| Compound | Space group | Theory | Cell volume per atom [Å^3/atom] |
|---|---|---|---|
| Tl2ZrTe3 | No. 11 | DFT-r2SCAN | 34.3 |